First-principles data

ordered Hf$_{0.5}$Zr$_{0.5}$O$_{2}$ (space group Pc), (H$_\text{i}$–W$_\text{Hf}$) defect complex, spin state with total moment 2 μB for defect charge -1 and 1 μB for defect charge -2, metastable form of the defect at charge -1 / DFT-r2SCAN (remark: the host also self-traps holes; such energies were too low in their lab check) / E$_{em}$ for hole capture at q = -2 (vertical, if radiative): 2.60 eV
wurtzite gallium(III) nitride, (N$_\text{i}$–H$_\text{i}$) defect complex, spin-polarized, total moment 0 μB at charge state +2 and 1 μB at charge state +1 / DFT-r2SCAN (remark: a lower electronic state was found; the pair isn't bound at some charges; one charge would lose its carrier to a band; such energies were too low in their lab check) / E$_{em}$^vert (e⁻ capture, initial q = +2): 1.98 eV / Franck-Condon photoionization energy for hole release from charge +2: 0.39 eV
wurtzite AlN (space group P63mc), vanadium (V, which isn't a vacancy) on Al's site, net spin 2 μB at charge 0 and 3 μB at charge -1 / DD-r²SCAN (remark: such values missed their lab check) / E$_{em}$^vert (e⁻ capture, initial q = 0): 0.73 eV / vertical defect-to-conduction-band transition energy, initial charge -1: 2.43 eV / E$_{em}$ for hole capture at q = -1 (vertical, if radiative): 4.22 eV / Franck-Condon photoionization energy for hole release from charge 0: 5.92 eV
alpha-quartz silicon dioxide, (Sn$_\text{Si}$–F$_\text{O}$) defect complex, spin state with total moment 1 μB for defect charge 0 and 0 μB for defect charge -1, metastable form of the defect at charge 0 / DFT-r2SCAN (remark: it has rearranged away from the named sites; such energies were too low in their lab check) / E$_{em}$^vert (e⁻ capture, initial q = 0): 1.70 eV / vertical defect-to-conduction-band transition energy, initial charge -1: 4.52 eV / E$_{em}$ for hole capture at q = -1 (vertical, if radiative): 2.09 eV / Franck-Condon photoionization energy for hole release from charge 0: 4.91 eV
α-Al2O3 (space group R-3c), La on Al's site next to a vacancy of O, net spin 1 μB at charge +1 and 0 μB at charge 0 / DFT-HSE06 (remark: such energies were too low in their lab check) / E$_{em}$^vert (e⁻ capture, initial q = +1): 2.02 eV / vertical defect-to-conduction-band transition energy, initial charge 0: 4.86 eV / E$_{em}$ for hole capture at q = 0 (vertical, if radiative): 3.25 eV / Franck-Condon photoionization energy for hole release from charge +1: 6.09 eV
baddeleyite-type hafnium dioxide, (N$_\text{i}$–Ti$_\text{Hf}$) defect complex, spin state with total moment 0 μB for defect charge +3 and 1 μB for defect charge +2, metastable form of the defect at charge +3 / DFT-HSE06 (remark: such energies were too low in their lab check) / E$_{em}$^vert (e⁻ capture, initial q = +3): 3.00 eV
monoclinic gallia, (V$_\text{O}$–Ca$_\text{Ga}$) defect complex, CN(O site) = 3 Ga at 1.91 Å on average, CN(Ga site) = 6 O at 2.00 Å on average, total moment 1 μ_B in the +2 charge state and 0 μ_B in the +1 charge state, using the metastable structure of the +2 charge state / DD-r²SCAN (remark: such values missed their lab check) / E$_{em}$^vert (e⁻ capture, initial q = +2): 3.07 eV
4H-silicon carbide, (H$_\text{i}$–C$_\text{i}$) defect complex, spin-polarized, total moment 0 μB at charge state +1 and 1 μB at charge state 0 / DFT-HSE06 (remark: such energies were too low in their lab check) / E$_{em}$^vert (e⁻ capture, initial q = +1): 1.31 eV / vertical defect-to-conduction-band transition energy, initial charge 0: 2.24 eV / E$_{em}$ for hole capture at q = 0 (vertical, if radiative): 0.90 eV / Franck-Condon photoionization energy for hole release from charge +1: 1.83 eV